Computed values

When KLi3Fe(C2O4)3 [C2/c] is calculated with r2SCAN+U, the distance to the next valence band of its spin is 0.00 eV and the distance to the valence top of the other spin is 1.10 eV.
When NaFe2(HPO4)(PO4) [P-1] is calculated with r2SCAN+U, the distance to the next valence band of its spin is 0.00 eV and the distance to the valence top of the other spin is 0.11 eV.
We ran r2SCAN+rVV10 on C20H26MnN4O12S2 [P-1] and found that its distance to the next valence band of its spin is 0.16 eV and its distance to the valence top of the other spin is 1.96 eV.
When TlFePuO6 [P-31c] is calculated with r2SCAN, the distance to the next valence band of its spin is 0.52 eV.
We ran r2SCAN+U on Mg2Mn3O7 [P-1] and found that its distance to the next valence band of its spin is 0.09 eV.
When MgFeF5 [P2_1/c] is calculated with r2SCAN+U, the distance to the next valence band of its spin is 0.00 eV.
When Cs3CmSb2O6 [P-3m1] is calculated with r2SCAN, the distance to the next valence band of its spin is 0.30 eV.
When Ca3Mn2W2O12 [P1] is calculated with r2SCAN+U, the distance to the next valence band of its spin is 0.04 eV.
We ran r2SCAN+U on BaLa3Cr3TiO12 [P2/c] and found that its distance to the next valence band of its spin is 0.00 eV.
When AlWO4 [P2_1/c] is calculated with r2SCAN+U, the distance to the next valence band of its spin is 0.07 eV.
When KNaFe2Cl8 [C2/m] is calculated with r2SCAN+U+rVV10, the distance to the next valence band of its spin is 0.00 eV.
We ran r2SCAN+U on Ba2CrTaO6 [Fm-3m] and found that its distance to the next valence band of its spin is 0.25 eV.
We ran r2SCAN on green phase BaHo2CuO5 and found that its distance to the next valence band of its spin is 0.00 eV.
When Cs2Fe2O(PO4)2 [P-1] is calculated with r2SCAN+U, the distance to the next valence band of its spin is 0.01 eV.
We ran r2SCAN+U on NiAlF5 [Immm] and found that its distance to the next valence band of its spin is 0.06 eV.
When Gd3CI3 [P21/m] is calculated with r2SCAN+rVV10, the distance to the next valence band of its spin is 0.28 eV.
We ran r2SCAN+U on Li2RaMnV2O8 [P-3] and found that its distance to the next valence band of its spin is 0.00 eV.
We ran r2SCAN+U on LiFe(PO4)(OH) [P-1] and found that its distance to the next valence band of its spin is 0.02 eV.
We ran r2SCAN+rVV10 on K2ReI2Br4 [C2/m] and found that its distance to the next valence band of its spin is 0.03 eV.
We ran r2SCAN on Na2CuScF7 [Pnma] and found that its distance to the next valence band of its spin is 0.00 eV.
When C18H24CuN6O10 [P-1] is calculated with r2SCAN+rVV10, the distance to the next valence band of its spin is 0.43 eV and the distance to the valence top of the other spin is 0.47 eV.
We ran r2SCAN+U on NaFe2F6 [P4_2nm] and found that its distance to the next valence band of its spin is 0.00 eV and its distance to the valence top of the other spin is 1.92 eV.
When CeMgInBr6 [P-31c] is calculated with r2SCAN+U, the distance to the next valence band of its spin is 0.00 eV and the distance to the valence top of the other spin is 0.15 eV.
When PuO(OH) [P2_1/m] is calculated with r2SCAN, the distance to the next valence band of its spin is 0.07 eV.